We ran PBEsol on HSE06 geometries on Ta on Hf's site next to interstitial H in HfZrO4 (Pc) (polar orthorhombic phase, Hf and Zr in alternate (001) planes, charge +1, spin 1/2, about C1 symmetry, nucleus: Ta with 7 O at 2.01 to 2.31 Å, part of the defect and with the most spin) (remark: this charge is never the stable one) and found that its integrated spin magnetization in the atom's Voronoi volume is 0.540 electrons. We ran r2SCAN+rVV10 on a surface O atom (bonded to Zn, and to Sn of the adsorbate; 0.6 Å above the adsorbate-free surface's top heavy atom) beside the adsorbed product of the step O-SnCl3* + H2O → O-SnCl2(OH)* + HCl (earlier: SnCl4 binds at O-H and loses Cl as HCl) on hydroxyl-terminated wurtzite ZnO(0001) with bridging OH at a surface density of 5.6 nm⁻² (adsorbed at a surface density of 0.92 × 10¹⁴ per cm²) (remark: the slab has an unscreened polarization field; the product may have lower forms) and found that its internuclear distance of the oxygen-zinc bond is 1.91 Å and its bond length between surface O and adsorbate Sn is 1.90 Å. When the aqueous H₂O₂ + HF oxidation of the Si–H bond of Si(OH)–H on the edge of a Si₁₀ cage (H-capped cluster model of Si(100)) (3 additional explicit water molecules, 1 M preassociated etchant, stepwise oxidation) is calculated with ωB97M-V/SMD//B3LYP-D4 (remark: this method missed its lab check), the reactant-complex free energy at 25 °C, referenced to the free reactants is 23.8 kJ mol⁻¹, the G(TS1) − ΣG(isolated reactants) at 25 °C (Si–O bond formation and 2 H transfers) is 71.1 kJ mol⁻¹, the ΔGIM relative to the sum of the isolated reactants (adduct intermediate, T = 25 °C) is 60.5 kJ mol⁻¹, the ΔG‡_TS2 vs. infinitely separated reactants, H-O formation, Si-H and O-O scission, 2 H transfers, 25 °C is 106.6 kJ mol⁻¹ and the ΔG(separated reactants → product complex) at 25 °C is -421.9 kJ mol⁻¹. When hexagonal WC (No. 187) (structure type WC, compressive load ∥ [0001], other σij = 0) is calculated with r²SCAN, the smallest eigenvalue ρv² of the acoustic tensor under 18% compressive strain is 82.2 GPa. We ran HSE on interstitial H near the interface of pseudomorphic In0.5Ga0.5P on GaAs(001) (5.3 Å into the In0.5Ga0.5P from interface 1, bonded to 1 P at charge +1, bonded to 1 Ga at charge -1) (remark: one site in one model; a metastable level; its depth differs with its charge; this method missed its lab check) and found that its E(0/-1) − EV, with EV of In₀.₅Ga₀.₅P is 0.85 eV and its conduction band minimum of In₀.₅Ga₀.₅P minus the (0/-1) charge transition level is 0.90 eV. When a C–Zr defect pair (C_Si–Zr_Si) in quartz (SiO₂) (No. 154) (minimum-energy configuration at every charge state) is calculated with DD-r2SCAN (remark: not checked against measurements), the (+1/0) donor level above the valence band is 3.01 eV, the pressure coefficient of the energy separation from the VBM up to the (+1/0) level is -126 meV/GPa and the rate of change with pressure of EC − ET for the (+1/0) level is 255 meV/GPa. When the gas-phase protolysis Sc(CH3O)2Cl + CH3OH → Sc(CH3O)3 + HCl is calculated with PW6B95-D3(BJ)//ωB97X-D3(BJ) (remark: the same calculation in ωB97M-V missed its lab check on transition metals' reaction enthalpies), the enthalpy change from reactants to products at 298 K is 44.9 kJ mol⁻¹. We ran HISS + one-dimensional multiphonon theory with HSE06 coupling on a Li–Mg defect pair (Li_Ga–Mg_Ga) in wurtzite GaN (net magnetization 1 μB (q = 0), 2 μB (q = -1), metastable geometry for q = 0) (remark: may be a broken-symmetry spin state; near or past the s-wave limit, so it only shows fast capture; such values missed their lab check badly, and real capture can be far faster) and found that its hole capture cross-section σp at 300 K via direct multiphonon emission, defect charge q = -1 before capture is 1.1e-12 cm². We ran r2SCAN+rVV10 on rescaled rev-vdW-DF2 geometries on Ni(111) (FM state) with Mg on one Ni site 2.0 Å deep (remark: the same calculation in rev-vdW-DF2 missed its lab check on pure metals) and found that its energy to replace one nickel atom with magnesium, using solid magnesium and ferromagnetic solid nickel as reservoirs is -0.07 eV and its segregation energy E_seg with respect to the same type of site at a depth of 4.0 Å (negative if this site is favoured) is -0.21 eV. We ran RPBE on 4-atom manganese cluster on the (100) surface of copper (most stable configuration found, no reaction with the surface) (remark: the same calculation in r2SCAN+rVV10 missed its lab check) and found that its −E_form per atom of the adsorbed cluster, relative to isolated adatoms (positive = stable) is 0.35 eV, its energy cost of splitting off one atom as an isolated adatom is 0.62 eV, its energy released per atom on forming the adsorbed cluster from free gas-phase atoms (positive if exothermic) is 2.50 eV and its fragmentation energy, N → 2 + 2 atoms, both fragments adsorbed is 0.65 eV. We ran r2SCAN on HSE06 geometries on an Al–F defect pair (Al_Zr–F_O) in monoclinic ZrO₂ (No. 14) (charge +1, spin 1/2, on the O site with 3 Zr at a mean 2.09 Å, about C1 symmetry, nucleus: Zr with 7 O at 2.03 to 2.32 Å, 2.13 Å from the atom with the most spin) (remark: a lower, rearranged state exists; the isotropic part lacks core polarization; in a test radical the isotropic part was over 25% off the all-electron value) and found that its ⁹¹Zr dipolar hyperfine term T (A∥ = a_iso + 2T) is 0.62 MHz. When an O atom (bonded to 4 Ga; 2.93 Å from the defect) at an O vacancy (charge 0; the missing O was bonded to 3 Ga; nearest metals Ga at 1.2 Å, Ga at 1.7 Å, Ga at 2.6 Å, Ga at 3.1 Å and Ga at 3.1 Å) in amorphous Ga-Zn oxide (Ga:Zn = 5:1) is calculated with HSE06 on r2SCAN geometries (remark: such values missed their lab check; a learned potential made the glass; includes a lasting rearrangement of the glass), the electric quadrupole coupling constant C_Q of the O-17 nucleus is 2.56 MHz. We ran r²SCAN on P42/nmc tetragonal Hf₀.₂₅Zr₀.₇₅O₂, Ga on 6.25% of cation sites, compensating O vacancies on 1.56% of O sites (stress-free, Zr₂₃Hf₇Ga₂O₆₃ SQS supercell, one configuration) (remark: the same calculation in r2SCAN+rVV10 missed its lab check) and found that its energy above the polar orthorhombic phase (Pca2_1) is 6.3 meV per formula unit. When an O atom (bonded to 3 In and 1 Ga; 3.15 Å from the defect) at an O vacancy with one H 2.8 Å away (charge -1; as H on metal; the missing O was bonded to 2 In and 2 Ga; the metals nearest to the vacant site are In at 1.8 Å, Ga at 1.9 Å, In at 2.2 Å, Ga at 2.5 Å and Ga at 3.6 Å) in amorphous In-Ga oxide (In:Ga = 2:1) is calculated with LAK on r2SCAN geometries (remark: such values missed their lab check; a learned potential made the glass; metals trap two of the electrons, and in HSE06 such forms are almost never as stable as charge +1; includes a lasting rearrangement of the glass), the electric quadrupole coupling constant C_Q of the O-17 nucleus is 1.94 MHz. When the etch step CF3I(g) → CF3 (on 1 Si) + I (on 1 Si) (CF3I breaking its C-I bond) on adsorbate-free Si(111) 2×2 reconstruction with adatoms and rest atoms (1.54 nm² supercell) is calculated with transition-state theory on rev-vdW-DF2//r2SCAN+rVV10 (remark: not checked against measurements), the log10 of the rate of passing over the activation barrier in s⁻¹ per available site, gas reactant at 1 Torr, 250 °C is 4.1, the log10 of the rate of passing over the activation barrier in s⁻¹ per available site, gas reactant at 1 Torr, 600 °C is 3.4, the log10 of the rate constant (s⁻¹) from the adsorbed state at 25 °C is 8.3, the log10 of the rate constant (s⁻¹) from the adsorbed state at 250 °C is 10.2 and the log10 of the rate constant (s⁻¹) from the adsorbed state at 600 °C is 11.2. We ran r2SCAN+rVV10 on a 3-atom Mg cluster on bare AlN(10-10) (unreacted with the surface) (remark: this method missed its lab check) and found that its ΔE(upright or heaped − flat-lying) is 0.17 eV. We ran binary-encounter-Bethe (BEB) theory on G0W0 levels//ωB97X-D3(BJ) on gaseous Ru(tBu-dad) (name: (1,4-di-tert-butyl-1,4-diazabutadiene)ruthenium) (remark: not checked against measurements; a ground state's spin is unsure) and found that its total electron-impact ionization cross section Q_ion(8 eV) is 1.50 Å², its total electron-impact ionization cross section Q_ion(10 eV) is 3.43 Å², its total electron-impact ionization cross section Q_ion(12 eV) is 5.53 Å², its total electron-impact ionization cross section Q_ion(15 eV) is 10.2 Å², its total electron-impact ionization cross section Q_ion(20 eV) is 19.4 Å² and its total electron-impact ionization cross section Q_ion(30 eV) is 31.9 Å². We ran r2SCAN+rVV10 on the reaction C2H2(g) → C2H2* (addition to dangling bonds; one C atom bonds to the bare site) at a bare C atom on diamond(001)-2x1, H-covered except at the site (H adsorbed on a neighbouring C atom, 1.01 nm² slab cell) and found that its ΔZPE‡ (transition state minus adsorbed state) is -0.02 eV, its ZPE(TS) − ZPE(separated reactants) is 0.01 eV, its change in zero-point energy on adsorption, before reaction is 0.02 eV and its ΔE_ZPE of the product state, referenced to the separated reactants is 0.11 eV. We ran HISS on V_N defect in the interface region of Si₂N₂O on Si(001) (depth 4.3 Å in a-Si₂N₂O from interface 1, site with 3 Si bonds, Fermi level at the Si valence-band maximum, referenced to N₂ molecules) (remark: one site in one model; not checked against measurements) and found that its formation energy, charge state +1 is 3.38 eV, its formation energy, charge state 0 is 3.89 eV and its formation energy, charge state -1 is 5.25 eV. We ran r2SCAN-D4//ωB97X-D3(BJ) on gaseous Ge(dmae)2 (name: bis(2-dimethylaminoethoxo)germanium) (remark: not checked against measurements) and found that its vertical IE is 6.82 eV and its AIE is 6.27 eV. We ran transition-state theory on PBEsol on an individual tungsten adatom on a two-monolayer pseudomorphic copper film on Ru(0001) (remark: not checked against measurements; the adatom is metastable, as it's lower once it enters or rearranges the surface; it's partly embedded in the top layer; functionals disagree on its spin; the added element's arrangement is assumed; the prefactor is assumed, and may be tenfold off) and found that its rate per path of the adatom exchange mechanism with a surface-layer atom at 25 °C is 2.9e+10 s⁻¹, its rate per path of the adatom exchange mechanism with a surface-layer atom at 100 °C is 1.1e+11 s⁻¹ and its rate per path of the adatom exchange mechanism with a surface-layer atom at 250 °C is 5.1e+11 s⁻¹. We ran LC-ωPBE-D3(BJ)/SMD//B3LYP-D4 on the aqueous InF₂(H₂O)-OIn(OH)₂(H₂O) + HF reaction (In–O cleavage, In₂O₃ cluster model) (3 additional explicit water molecules, 1 M etchant, pathway in which the metal first binds the incoming group) (remark: this method missed its lab check; includes the metal's uptake of water; the metal may hold too few waters; forms with a further bridge, which can be much lower, were left out) and found that its reactant-complex free energy at 25 °C, referenced to the free reactants is -74.7 kJ mol⁻¹, its first transition-state free energy referenced to the reactants at infinite separation (indium–fluorine bond formation, 25 °C) is -36.3 kJ mol⁻¹ and its ΔG(separated reactants → product complex) at 25 °C is -63.2 kJ mol⁻¹. We ran transition-state theory on r2SCAN+rVV10 on one adsorbed Ni atom on an Ag(110) substrate (remark: this method missed its lab check on barriers; the adatom is metastable, as it's lower once it enters or rearranges the surface) and found that its adatom hop rate per path along the second-easiest diffusion direction at 25 °C is 7.1e-10 s⁻¹, its adatom hop rate per path along the second-easiest diffusion direction at 100 °C is 1.6e-05 s⁻¹, its adatom hop rate per path along the second-easiest diffusion direction at 250 °C is 1.5 s⁻¹ and its adatom hop rate per path along the second-easiest diffusion direction at 400 °C is 840 s⁻¹. We ran LAK on r2SCAN geometries on an O atom (bonded to 2 In and 2 Zn; 3.40 Å from the defect) at interstitial H (charge -1; as H on metal; nearest metals Zn at 1.6 Å, Zn at 2.4 Å, Zn at 2.4 Å, Zn at 2.7 Å and Zn at 3.2 Å) in amorphous oxide of In and Zn in the atomic ratio 1:3 (remark: such values missed their lab check; a learned potential made the glass; usually not the lowest form at this charge; includes a lasting rearrangement of the glass) and found that its electric quadrupole coupling constant C_Q of the O-17 nucleus is 2.44 MHz.